Simulation summary

| formula | space group | case | method | minimum optical phonon frequency ω_min at the Γ point (imaginary modes negative) [cm-1] |
|---|---|---|---|---|
| Sb4Se4TeS | P2/m, no. 10 | -0.5% biaxial strain in the (001) plane | MACE-MPA-0+D3(BJ) (machine-learned potential) | 44.15 |
| Mo3TaTi2 | Cmmm, no. 65 | +2% uniaxial strain along [100] | HSE06 | 121.6 |
| SnSTe | P6_3mc, no. 186 | - | HSE06+D3(BJ) | 31.47 |
| Ga2ZnSe4 | P-42m, no. 111 | - | r2SCAN | 77.40 |